mBJ run on hexagonal GaInO3 (No. 194) finished: electron effective mass = 0.31 electron masses
r2SCAN+D4 run on BiBrO (No. 62), ε_biax = +2.25% in the (001) plane, all other strains zero finished: electron effective mass = 0.62 electron masses
GGA-PBEsol run on HfSnS3Se (P3m1), +2.4% uniaxial strain along [1-100] finished: electron effective mass = 0.45 electron masses
revPBE run on cubic O3PbZr finished: electron effective mass = 0.28 electron masses
vdW-DF2 run on HfO2 (C2/m), +1.6% biaxial strain in the (100) plane finished: electron effective mass = 1.93 electron masses
r²SCAN run on GeHfO8Zr2 (No. 38) finished: electron effective mass = 0.64 electron masses
GLLB-SC run on Cd2O6SnTi (No. 146) finished: electron effective mass = 0.38 electron masses
PBE+D3(BJ) run on GeO3Zn (No. 15), +3.6% [001] uniaxial strain, lateral dimensions fixed finished: electron effective mass = 0.28 electron masses
GGA-PBEsol run on HfO8TiZr2 (No. 3), +0.75% shear deformation between [010] and [001] finished: electron effective mass = 0.83 electron masses
GGA-PBEsol run on HfO6Pb2Ti (No. 99) (remark: doubtful) finished: electron effective mass = 0.81 electron masses
GGA-PBE run on O4TiZr (No. 125) finished: electron effective mass = 3.18 electron masses
GGA-PBEsol run on Cs4SnGeCl12 (R-3m) finished: electron effective mass = 0.61 electron masses
r2SCAN+D3(BJ) run on I-AuBr (I41/amd) finished: electron effective mass = 0.20 electron masses
rev-vdW-DF2 run on Sn3ZnO4 (R3m), at 1 GPa finished: electron effective mass = 0.65 electron masses
TPSS run on AlAs2In3P2 (No. 160), with the lattice vectors of Ga3AlP2As2 finished: electron effective mass = 0.33 electron masses
PBEsol+D3 run on GaB5N3P3 (Amm2) finished: electron effective mass = 0.17 electron masses
MS2 run on AlGaN3Sc (No. 107), -2% isotropic strain within the (001) plane (remark: doubtful) finished: electron effective mass = 0.28 electron masses
GGA-PBE run on Na3NbO8 (No. 121), ε_biax = +2% in the (001) plane, all other strains zero finished: electron effective mass = 2.45 electron masses
rSCAN run on Pb4SSe3 (No. 25) (remark: doubtful) finished: electron effective mass = 0.16 electron masses
r2SCAN+rVV10 run on B1 OZn finished: electron effective mass = 0.21 electron masses; vs measured: OZn (phase not stated): electron mass = 0.27 m_e (4 K)
GLLB-SC run on BiSb3Se3Te3, atomically thin sheet, in-plane strain: +2.4%, biaxial finished: electron effective mass = 0.12 electron masses
GGA-PBE run on Ge2HfTiO6 (Fm-3m) finished: electron effective mass = 0.27 electron masses
PBE+D3 run on Sn2GeSi3N8 (Pm), -3.6% uniaxial strain along [001], other dimensions held finished: electron effective mass = 0.34 electron masses
r²SCAN run on GeO6Pb2 (No. 21) finished: electron effective mass = 0.34 electron masses
mBJ run on HfO8SiZr2 (No. 25) finished: electron effective mass = 0.52 electron masses
revPBE+D3(BJ) run on CaGe2O5 (P-1), -1.5% uniaxial strain along [010] finished: electron effective mass = 0.34 electron masses
r²SCAN run on PbMgI4 (R-3m) finished: electron effective mass = 0.74 electron masses
GFN1-xTB (tight binding) run on SSe3W2 (No. 8), +1.5% isotropic strain within the (100) plane (remark: doubtful) finished: electron effective mass = 0.72 electron masses
rev-vdW-DF2 run on S3Se3Sn2Zr (No. 156) finished: electron effective mass = 0.48 electron masses
r²SCAN run on GeO6Si2 (No. 21) finished: electron effective mass = 0.54 electron masses
GGA-PBE run on Mg2Cd3ZnTe6 (C222) finished: electron effective mass = 0.10 electron masses
GGA-PBEsol run on Hf2O6SnSr (No. 25) (remark: doubtful) finished: electron effective mass = 0.64 electron masses